1. tetragonal AgCd2GaSe4 (I-42m): DFT (PBEsol) volume per atom 26.2 Å³ per atom
2. monoclinic Pb2Sn2TeSe3 (Cm): SOGGA11 conduction-band effective mass 0.20 m_0
3. cubic Hf3ZrCo4Ni4Zn4 (P-43m): r2SCAN meta-GGA DOS within ~0.4 eV of EF 0.678 states/eV per atom, mixing energy relative to ZrCoNiZn and HfCoNiZn in the F-43m structure 0.373 meV per atom
4. tetragonal GaAl4As2Sb3(100) surface (I-4m2), thickness t = 8.4 Å: HISS conduction band minimum below the vacuum level 3.97 eV